Calculated properties

| formula | symmetry | system | method | donor level (0/+) above Ev [eV] | donor ionization energy (0/+) [eV] |
|---|---|---|---|---|---|
| Cu2MgO4 | #88 | Cl atom occupying an O lattice site (Cl_O) | HSE | 1.64 | 0.47 |